Computed values

Compound & Symmetry & Method & Bulk modulus [GPa] \\
\hline
cubic Pt$_{12}$Zn$_3$Mn & No. 229 & MACE-MPA-0 (machine-learned potential) & 208 \\
rhombohedral Al$_4$RhIr$_2$ & No. 166 & DFT-PBEsol & 189 \\
hexagonal AuScHg & No. 194 & DFT-r2SCAN & 101 \\
trigonal Tl$_2$S & No. 164 & DFT-r2SCAN & 14 \\